Computed values

DFT (r2SCAN) predicts that CeCuGe (P6$_3$/mmc) has an average Bader charge of Ce of 1.54 e, an average Bader charge of Cu of -0.40 e and an average Bader charge of Ge of -1.14 e.
DFT (r2SCAN) gives Co3ZnAl4 (P4/mmm) an average Bader charge of Co of -2.15 e, an average Bader charge of Zn of -0.84 e and an average Bader charge of Al of 1.82 e.
DFT (r2SCAN) predicts that NbNi$_4$Zn (F$\bar{4}$3m) has an average Bader charge of Nb of 1.28 e, an average Bader charge of Ni of -0.37 e and an average Bader charge of Zn of 0.22 e.
DFT (r2SCAN) gives Ca$_2$NiCoN$_2$ (P4$_2$/mnm) an average Bader charge of Ca of 1.43 e, an average Bader charge of Ni of 0.08 e, an average Bader charge of Co of 0.16 e and an average Bader charge of N of -1.55 e.